DFT results

We ran r2SCAN+U on monoclinic Na4Fe2O5 [P21/c, #14] and found that its electron occupation of the 3d subshell per iron atom is 5.8, its occupied Fe 3d band centre relative to the VBM is -4.88 eV, its electron occupation of the 2p subshell per oxygen atom is 5.2 and its occupied O 2p band centre relative to the VBM is -2.18 eV.
When tetragonal GdSbO2Br2 [P4mm, #99] is calculated with r2SCAN+rVV10, the electron occupation of the 5p subshell per antimony atom is 1.5, the occupied Sb 5p band centre relative to the VBM is -4.22 eV, the electron occupation of the 2p subshell per oxygen atom is 4.9, the occupied O 2p band centre relative to the VBM is -3.65 eV, the electron occupation of the 4p subshell per bromine atom is 5.4 and the occupied Br 4p band centre relative to the VBM is -2.26 eV.
When RbNa2Np3S8 [Cm] is calculated with r2SCAN+rVV10, the magnetisation μ_0M is 0.23 T.
We ran r²SCAN on monoclinic Sc5HfN4 [C2/m, #12] and found that its Sc 3d contribution to N(E_F) in states per eV per Sc atom is 0.51, its Hf 5d contribution to N(E_F) in states per eV per Hf atom is 0.38 and its N 2p contribution to N(E_F) in states per eV per N atom is 0.045.